DFT results

r2SCAN + a Boltzmann size-effect model predicts that hexagonal CaPt₅ (P6/mmm) (single-crystalline, specularity parameter p = 0, average over crystal orientations) (remark: not checked against measurements; its bulk resistivity comes from a calculation that missed its lab check) has a line resistivity at 295 K (5 nm CD, aspect ratio 1) of 43.6 uOhm cm, a line resistivity at 295 K (10 nm CD, aspect ratio 1) of 30.6 uOhm cm, a line resistivity at 295 K (20 nm CD, aspect ratio 1) of 24.1 uOhm cm and a line resistivity at 295 K (50 nm CD, aspect ratio 1) of 20.4 uOhm cm.
ωB97M-V//ωB97X-D3(BJ) predicts that gaseous CBr (name: bromomethylidyne radical) (remark: not checked against measurements) has a vertical IP of 8.92 eV, an E(neutral) − E(anion) with both at the neutral equilibrium geometry of 1.16 eV, an adiabatic electron affinity (AEA) of 1.46 eV and an anion VDE of 1.85 eV.
r2SCAN+rVV10 gives wurtzite Al₀.₆₇Sc₀.₃₃N with 16.7% B on the cation sublattice ((0001) growth plane, -3% biaxial strain, disorder represented by a single quasi-random Al₂₄Sc₁₆B₈N₄₈ supercell) a density ρ of 3.485 g/cm3, an effective IR-active phonon frequency for E ⊥ c of 603 1/cm and an effective polar phonon frequency along c of 452 1/cm.
HSE06 on r2SCAN geometries predicts that an In atom (bonded to 7 O; to 6 O without the defect; 2.92 Å from the defect) at interstitial H (charge -1; as a hydroxyl; nearest metals Zn at 2.3 Å, In at 2.5 Å, In at 2.6 Å, In at 2.7 Å and In at 2.9 Å) in amorphous phase of InGaZnO₄ (270 K/ps quench) (remark: such values missed their lab check, which had only other elements; a learned potential made the glass; metals trap two of the electrons, and in HSE06 such forms are almost never as stable as charge +1) has a ¹¹⁵In C_Q of -220 MHz.
RPBE//rev-vdW-DF2 predicts that the elementary step CH₂CHO* + O* → CH₂CO* + OH* on Ir(111) (remark: not checked against measurements) has a reaction energy at infinite separation of the adsorbed species of -0.13 eV.
harmonic transition-state theory on rev-vdW-DF2 predicts that splitting of chemisorbed CH₃NCH₂ into adsorbed CH₃NCH and a hydrogen adatom on Si-terminated NbSi₂(10-12) (remark: this method missed its lab check on barriers) has a decadic logarithm of the forward rate coefficient in s⁻¹ at 200 °C of 8.0, a decadic logarithm of the forward rate coefficient in s⁻¹ at 300 °C of 8.9, a decadic logarithm of the forward rate coefficient in s⁻¹ at 400 °C of 9.6, a 300 °C reverse rate constant per site at unit coverages, log10(k/s⁻¹) of 7.0 and a log10 of the reactive sticking probability at 300 °C of 0.0.
r2SCAN+rVV10 predicts that an O atom (in C6H15O3Si; bonded to C and Si) of the adsorbed product of the step O-H* + Si(OEt)4 → O-Si(OEt)3* + EtOH on hydroxylated (-111) surface of monoclinic HfO₂ with 2.3 terminal and 2.3 bridging OH groups per nm² (surface coverage 0.76 nm⁻²) (remark: the product may have lower forms) has a bond length d(O-C) of 1.42 Å, a bond length d(O-Si) of 1.67 Å and a z coordinate relative to the highest non-hydrogen atom of the slab without adsorbate of 2.1 Å.
r2SCAN+rVV10 predicts that B on the Se site in monoclinic As₂Se₃ (C2/m) (at the 4i position with 3 As nearest neighbours at 2.59 Å on average) (remark: this charge state isn't settled) has a nearest-neighbour B–Se distance, charge state +1 of 1.91 Å, a B off-site displacement, q = +1 of 0.52 Å, a nearest-neighbour B–Se distance, charge state -2 of 1.96 Å and a B off-site displacement, q = -2 of 0.47 Å.
r2SCAN+rVV10 predicts that initially bare NiAl(110), after adsorbing 4.3 F per nm² (0.92 nm² cell) (remark: a rebuilt layer, which a real surface needn't reach) has a mean QTAIM (Bader) atomic charge in the starting surface, surface Al subsequently bonded to 1 added F of 1.51 e, a final-state mean Bader charge of surface aluminum bonded to 1 added F of 1.90 e, an initial mean bond distance to back-bonded Ni neighbors, intact bonds, for surface Al that takes up 1 added F of 2.511 Å and a ⟨d(Al–Ni)⟩ of the intact back bonds after modification for surface Al bonded to 1 of the added F atoms of 2.539 Å.
PBE0-D3(BJ)//ωB97X-D3(BJ) predicts that the gas-phase ion-pair formation e⁻ + PdO(OH) → Pd(OH)⁺ + O⁻ + e⁻ (remark: not checked against measurements) has a thermochemical threshold Eth(0 K) of 10.32 eV.
r2SCAN-D4//ωB97X-D3(BJ) gives the gas-phase dissociative ionization e⁻ + NbOF2 → NbOF + F⁺ + 2 e⁻ (remark: not checked against measurements) a thermochemical threshold Eth(0 K) of 23.92 eV.
ωB97M-V/SMD//B3LYP-D4 with no outer waters predicts that [Cu(H₂O)₆]²⁺ in aqueous solution (geometry: octahedral, multiplicity: 2) has a minimum Cu–water Wiberg bond order of 0.07 and a maximum copper–water bond order (Wiberg) of 0.18.
r2SCAN+rVV10 predicts that the reaction O-SiH2(NEt2)* → O-SiH2(NHEt)* + CH2=CH2 (alkene elimination; following O-H* + SiH2(NEt2)2 → O-SiH2(NEt2)* + HNEt2; the grafted Si is bonded to one O of the surface) on amorphous SiO2 with 4.1 OH per nm² (1.45 nm² cell) (remark: one patch of a glass that a learned potential made) has a zero-point correction to the activation barrier of -0.14 eV and a ZPE(separated products) − ZPE(initial state) of -0.13 eV.
RPBE//rev-vdW-DF2 gives the reaction C2H2* → 2 CH* on Si-terminated tetragonal MoSi2(112) precovered with 7.3 Si per nm² (1.24 nm² of surface per periodic cell) (remark: not checked against measurements; the surface itself rearranges; the layer rearranges into a lower form than its reference; the search may have missed a lower arrangement of the layer) a reaction energy at infinite separation of the adsorbed species of 0.51 eV.
r2SCAN-D4//ωB97X-D3(BJ) predicts that dissociative attachment of an electron to an isolated Ba(OH) molecule yielding OH⁻ and atomic Ba (remark: not checked against measurements) has a thermochemical threshold Eth(0 K) of 3.18 eV.
rev-vdW-DF2 predicts that the reaction RhCl3* + H* → RhCl2* + HCl* on Rh(111) (remark: this method missed its lab check; only an estimate, as no saddle converged) has an E_act vs. separately adsorbed reactants of 1.29 eV.